First-principles data

Cu4HfTe4 (space group I-42m) (temperature: 300) was studied in PET-OMAD, anharmonic (SCPH), on a structure that the potential relaxed and DFT didn't, where its anharmonicity measure σ^A at 300 K without zero-point motion (SCPH, machine-learned potential) equals 0.27. Within r²SCAN+rVV10, Hf₂PbC (space group P6₃/mmc, hexagonal) is found to have a current spin polarization (I_maj − I_min)/(I_maj + I_min) of 0.00 %, a root mean square Fermi velocity of 7.30 10⁵ m/s, a smallest principal plasma frequency of 3.12 eV, a ρλ of 13.2 10⁻¹⁶ Ω m², a best-axis resistivity scaling figure of merit ρ_0 × λ of 10.0 10⁻¹⁶ Ω m² and a worst-axis ρλ product of 35.9 10⁻¹⁶ Ω m². Sc₃MgO (space group Pm3̄m, cubic) (element: Sc) was studied in a learned potential, harmonic, on a structure that the potential relaxed and DFT didn't, where its wavenumber of the lowest-lying q = 0 optical phonon computed with an ML potential (negative for an unstable mode) equals 206 1/cm, its ML-potential frequency of the top Gamma-point phonon excluding the LO shift equals 419 1/cm, its MLIP-predicted frequency of the softest cell-doubling mode (negative for an unstable mode) equals 100 1/cm, its most negative phonon frequency (MLIP, 0 if no imaginary modes) equals 0 1/cm, its MLIP maximum phonon frequency equals 419 1/cm and its ⟨ω_ph⟩ (ML potential) equals 240 1/cm. The (11-1) surface of YBiO4 (space group P2/c) was studied in r²SCAN, where its surface energy equals 0.88 J m-2. KGa₃ (space group I4̄m2, tetragonal) was studied in r²SCAN, where its lattice thermal conductivity along the a axis at 300 K from the Boltzmann transport equation with r2SCAN equals 1.29 W/(m K), its κ_ph(300 K) parallel to b from the Peierls–Boltzmann equation at the r²SCAN level equals 1.29 W/(m K), its lattice thermal conductivity κ_L in the c direction at 300 K from the phonon BTE with the r2SCAN functional equals 1.36 W/(m K), its MFP below which phonons contribute 50% of κ_lat at 300 K (r²SCAN, BTE) equals 23.9 nm, its Tr(κ_L)/3 of the isotopically pure material at 300 K (BTE, r2SCAN functional) equals 1.32 W/(m K) and its proportion of heat-carrying phonon scattering due to four-phonon interactions in an r2SCAN BTE calculation at 300 K equals 8.0 %. Within r²SCAN, a (132)-oriented surface of NbW₃Mo₂ (space group Imma, orthorhombic) is found to have a work function φ of 4.64 eV. cuspidine-type Nd₄Al₂O₉ was studied in r²SCAN+rVV10, where its average volume per atom equals 15.0 Å³ per atom. YGe3 (space group Cmcm) was studied in r²SCAN, where its formation enthalpy equals -0.47 eV/atom. CaMo2O4 (space group Fd-3m) was studied in r²SCAN+U, where its computed direct band gap equals 3.21 eV. GaPSe₂S₂ (space group C2, monoclinic) was studied in HSEsol, where its net spin moment equals 0.00 μB per atom. Within r²SCAN, a (112̄4)-oriented surface of HfCrB₄ (space group P6/mmm, hexagonal) is found to have a surface energy of 2.73 J m-2. ZrMoN₂ (space group Pnma, orthorhombic) was studied in Boltzmann equation in r²SCAN, where its relative coherence contribution to the lattice thermal conductivity at 300 K (BTE, r2SCAN) equals 2.00 % and its r2SCAN Boltzmann-equation mean phonon linewidth relative to frequency at 300 K equals 0.80 %. Sr₇In₃O₂ (space group I4/mmm, tetragonal) was studied in r²SCAN, where its computed E_g equals 0.00 eV. Within r²SCAN, Au₂HgIn₂Sn (space group P4̄m2, tetragonal) is found to have a net spin moment of 0.00 μB per atom. Within r²SCAN, TcNi7 (space group Fm-3m) is found to have a modulus of rigidity (G) of 96 GPa and a Young's modulus of elasticity of 251 GPa. K2Cd(CO3)2 (space group R-3m) was studied in r²SCAN, of the electrons alone, at long wavelengths, where its optical birefringence equals 0.179 and its refractive index equals 1.629. Cd₄Te₂SeS (space group I4̄, tetragonal) (temperature: 300) was studied in r²SCAN+rVV10, where its lattice thermal conductivity κ_L in the c direction at 300 K from the phonon BTE with the r2SCAN functional equals 3.70 W/(m K). Y2SeS2 (space group Pnma) was studied in r²SCAN, where its computed direct band gap equals 1.06 eV. Within r²SCAN, a (103)-oriented surface of V₆AlGe (space group P4/mmm, tetragonal) is found to have a surface energy of 2.45 J m-2. wurtzite GaN (space group P63mc) was studied in r²SCAN, where its modulus of rigidity (G) equals 114 GPa and its Young's modulus of elasticity equals 287 GPa. Experiment gives it a shear modulus of 121 GPa (hexagonal, Voigt average of measured single-crystal stiffnesses) and a Young's modulus of 295 GPa (nanoindentation). Within r²SCAN, TiFeP (space group Pnma, orthorhombic) is found to have a density of 5.93 g/cm³, a formation energy with respect to competing phases of 16 meV per atom, a cohesive energy of 5.23 eV/atom and an electronic DOS g(E_F) of 0.57 per eV per atom. Within r²SCAN, Ga4TiO8 (space group C2/m) is found to have an average volume per atom of 11.2 Å³ per atom. Within the Boltzmann equation for a metal (r²SCAN, scaled by Ziman's formula, with PBEsol's spin-orbit correction), TiGeSb (space group P4/nmm) is found to have a ρ_ph(77 K) from Ziman's formula (r2SCAN, with any SOC correction) of 3.44 μΩ·cm. Within r²SCAN, SrCaCoN₂ (space group C2/m, monoclinic) is found to have a MFP below which phonons contribute 50% of κ_lat at 300 K (r²SCAN, BTE) of 33.6 nm and a proportion of heat-carrying phonon scattering due to four-phonon interactions in an r2SCAN BTE calculation at 300 K of 5.3 %. Pd7Ga (space group Fm-3m) was studied in r²SCAN, where its density equals 11.46 g/cm³, its formation energy with respect to competing phases equals 25 meV per atom, its cohesive energy equals 4.18 eV/atom and its electronic DOS g(E_F) equals 1.35 per eV per atom. Y₂In₃ (space group Fdd2, orthorhombic) was studied in linear response in r²SCAN, where its electron-phonon coupling strength from r²SCAN with any correction for spin-orbit interaction equals 0.44. α-BiAsO₄ was studied in BSE on r²SCAN, where its X-ray linear dichroism (XLD) at the oxygen K edge equals 1.84 Mb and its BSE core-exciton binding energy of the first O K-edge peak equals 0.1 eV. Within r²SCAN, Zn₂GaPN₄ (space group I4̄, tetragonal) is found to have a bulk modulus B_0 of 200 GPa. ordered Hg₀.₈Zn₀.₂Se (space group R3m, rhombohedral) was studied in r²SCAN, where its computed E_g equals 0.00 eV. Within r²SCAN, the (11-23) surface of Ca2Pd3Al (space group R-3m) is found to have a surface energy of 1.11 J m-2. Within r²SCAN+rVV10, a (210)-oriented surface of AgTe₂ (space group Pa3̄, cubic) is found to have a surface energy of 0.44 J m-2. Sn5Se6 (space group C2/m) was studied in r²SCAN+rVV10, where its net spin moment equals 0.00 μB per atom.